Al (Fm-3m), free-standing 0.4 nm thick (100) film, 2 atomic layers, 300 K, current along [011] by RPBE on rescaled r2SCAN geometries (remark: not checked against measurements) -> ballistic conductance per width 8.44 G₀/nm, ballistic conductance per cross-sectional area 1.61 ×10¹⁵ S/m², ratio to the bulk's ballistic conductance per area 1.12, ratio to the bulk's conductivity (at the same constant relaxation time) 0.976
gaseous GaH2Cl⁻, doublet, anion of: chlorodihydridogallium by ωB97X-D3(BJ) -> zero-point energy 0.347 eV
(10-12) twin boundary in WC-type WC by r2SCAN -> shortest C-C distance 1.48 Å, shortest C-W distance 2.01 Å, shortest W-W distance 2.81 Å
HfO2 on Ge(001), Ge atom (bonded to 4 Ge at 2.46 to 2.51 Å; 1.7 Å into the Ge from the interface) in a stack by r2SCAN ΔSCF on HSE06 geometries (remark: atoms' shifts narrowly missed their lab check; one small model of the interface) -> core-level Ge 2p binding-energy shift (relative to the mean line inside the Ge) -0.21 eV